Calculated properties

monoclinic ZrO2 in P21/c, interstitial H next to interstitial O, charge 0, spin 1/2, about C1 symmetry, nucleus: Zr with 8 O at 2.06 to 2.36 Å, 4.26 Å from the atom with the most spin | HSE (remark: this charge is never the stable one; the isotropic part is numerically unsure by about 3 MHz; the isotropic part lacks core polarization) | ⁹¹Zr Fermi contact term A_iso -5.05 MHz
cubic In₄AsP₃ in P4̄3m, #215, interstitial tantalum atom, ordered alloy | DD-RSH-CAM (remark: a lower state may be missing; this method missed its lab check) | minimum stable charge q_min 0.00 e
β-Si₃N₄(0001) surface with 6.0 NH₂/nm² and 6.0 NH/nm², reaction N-H* + MoF6 → N-MoF5* + HF (first ligand exchange), 1.50 nm² supercell | r2SCAN+rVV10 (remark: this method missed its lab check on barriers; a lower path may exist; other bonds change too) | reverse barrier from the adsorbed products 1.01 eV
amorphous SiO₂ surface with 4.1 OH groups per nm², gain peak (mostly the antisymmetric C-H stretch of CH3 bonded to N) in the infrared difference spectrum (after less before, reacting groups only, field normal to the surface, 20 cm-1 line width) of the step O-H* + SiMe2(NMe2)2 → O-SiMe(NMe2)2* + CH4, 1.5 nm² surface cell | r2SCAN+rVV10 (remark: not checked against measurements; one small patch, and a learned potential made the glass; the product may have lower forms) | per-cell gain in infrared absorption intensity, given as that of one equally tall line 7.1 km/mol
bare Ru(0001), reaction AlMe3 → AlMe2* + Me* (AlMe3 = trimethylaluminium) at a full inhibitor layer of (dimethylamino)trimethylsilane (bound by SiMe3(NMe2) → SiC5H14N* + ½ H2; 1.9 per nm²), less one molecule per cell,, 1.57 nm² cell, gas at 10 Pa | transition-state theory on optB88-vdW//r2SCAN+rVV10 (remark: not checked against measurements; from a constrained structure, not a true saddle; the product can fall back, so it assumes a further step that takes 1 s; with estimated vibrations) | log10 of the net rate per site in s⁻¹ at 150 °C, ignoring competing reactions 2.4 | log10 of the net rate per site in s⁻¹ at 250 °C, ignoring competing reactions 2.0 | log10 of the net rate per site in s⁻¹ at 350 °C, ignoring competing reactions 0.9
Si-O bond breaking by H₂SO₄(aq) in SiO₂ modeled as a Si(OSiH₃)(OH)₂-OSiH₃ cluster, 1 M pre-complexed etchant, +3 explicit H2O, associative route | r2SCAN-D4/SMD//B3LYP-D4 (remark: this method missed its lab check) | ΔG_RC relative to isolated reactants (T = 25 °C) 10.7 kJ/mol | ΔG‡(TS1) relative to separated reactants (Si–O formation + 2 H transfers, 25 °C) 62.3 kJ/mol | Gibbs energy of the addition intermediate at 25 °C measured from the isolated reactants 64.5 kJ/mol | Gibbs free energy of TS2 (Si–O bond cleavage) relative to the separated reactants at 25 °C 70.3 kJ/mol | G_rel of the product complex (25 °C, reference: infinitely separated reactants) 35.0 kJ/mol
aqueous conversion of [TiO(C2H6O7P2)(H2O)3] (distorted octahedral, singlet, ligand bound by 2 phosphoryl O, protonated at alcohol O and phosphoryl O ×2) to [Ti(C2H6O7P2)(OH)2(H2O)2] (octahedral, singlet, ligand bound by 2 phosphoryl O, protonated at alcohol O and phosphoryl O ×2), balanced by liquid water; ligand, in any protonation state: 1-hydroxyethane-1,1-diphosphonate | PBE0-D3(BJ)/SMD//B3LYP-D4 with no outer waters (remark: not checked against measurements) | standard ΔG at 25 °C 7.7 kJ/mol
W(110) with 0.9 Br per nm² on its terrace, etch step *WBr + *Br → WBr2(g) (the W is an adatom, and takes Br from the terrace), 1.13 nm² cell | r2SCAN+rVV10 (remark: not checked against measurements; the initial surface has a lower form; the open-shell product is less sure) | net reaction energy after product desorption 6.99 eV
InGaZnO₄ (amorphous, low density, 5.24 g/cm³), O atom (bonded to 1 Ga and 2 Zn at 1.84 to 1.92 Å), melt-quench model no. 4, without defects | r²SCAN (remark: such values missed their lab check; a learned potential made the glass) | nuclear quadrupole coupling constant C_Q of ¹⁷O 5.35 MHz | EFG tensor asymmetry 0.23
monoclinic Al₃YN₄ in Cm, #8, interstitial boron atom, ordered structure, atoms exchanged with the bulk elements | r2SCAN with HSE06 band edges (remark: a lower state may be missing; the guest may have taken a host atom's site; an unsure finite-size correction; not checked against measurements) | formation energy for E_F in the middle of the band gap -0.12 eV | most stable charge state with the Fermi level at midgap 3 e
wurtzite Ga₀.₇₅Sc₀.₂₅N doped with 4.17% Y on the cation sites, unstressed, one Ga₃₄Sc₁₂Y₂N₄₈ SQS, +P to −P along the lowest unconstrained path located, 48 f.u. switched | r2SCAN+rVV10 | V/N_cation at the transition state 24.91 Å^3 | c/a (TS) 1.576 | theoretical energy band gap (at the transition state) 2.42 eV
hydroxylated MgO(111) (13.1 bridging OH/nm²), C atom (bonded to 3 H and Al; one of 3 alike) of intact adsorbed AlMe3, 1.09 nm⁻² coverage | r2SCAN on r2SCAN+rVV10 geometries | Bader charge on C in the ground state -0.68 e | net Bader charge of the core-ionized carbon atom, core-hole charge included -1.34 e | number of electrons gained by the adsorbate on core-hole formation from Bader analysis, which overestimates the charge transfer 0.08 | CLS_max − CLS_min for C 1s over like atoms (initial state) 0.11 eV